Calculated properties

We ran Boltzmann equation in r2SCAN, with Bi's mass set to 121.8 on cubic AcBi [#225] (temperature: 300, mass of: Bi, mass: 121.8) (remark: without scattering by electrons; metallic, and in good metals electrons carry most of the heat; the lattice part leaves out scattering by electrons, so may be too high) and found that its lattice thermal conductivity along the c axis at 300 K (BTE, r2SCAN, one element's mass modified) is 10.18 W/m·K.